DFT results

Crystal; Symmetry; Functional; Remark; E_form [eV/atom]; experiment
lanthanum scandium aluminum oxide (LaScAl2O6); No. 121; BLYP; doubtful: it includes the strain energy of another functional's geometry; -3.3; -
TaOS; No. 31; SCAN; doubtful: it includes the strain energy of another functional's geometry; -1.8; -
intermetallic PdCo7; No. 69; rev-vdW-DF2; doubtful: it includes the strain energy of another functional's geometry; 0.1; -
alpha-cristobalite GeO2; -; PBE+D3; -; -1.6; GeO2 (phase not stated): formation enthalpy -138.7 kcal/mol (crystalline)
bismuth antimonide (Bi5Sb3); No. 160; PET-OMAD-S (machine-learned potential); -; 0.0; -
BaSrHf2O6; Fm-3m; DFT (r2SCAN); -; -3.6; -
Ti4S2Se3Te3; No. 156; PET-OMat-S (machine-learned potential); doubtful: it includes the strain energy of another functional's geometry; -0.9; -
lead tin zinc sulfide (Pb2SnZn2S5); No. 160; DFT (LDA); -; -0.6; -
Ba2SrPb3O9; Cmmm; DFT-PBE; doubtful: it includes the strain energy of another functional's geometry; -1.6; -
barium zirconium titanium oxide (Ba2ZrTiO6); No. 38; RPBE; -; -3.2; -
PdPtPI; P3m1; DFT (r2SCAN); -; -0.1; -
NiGe; F-43m; revPBE; doubtful: it includes the strain energy of another functional's geometry; 0.3; -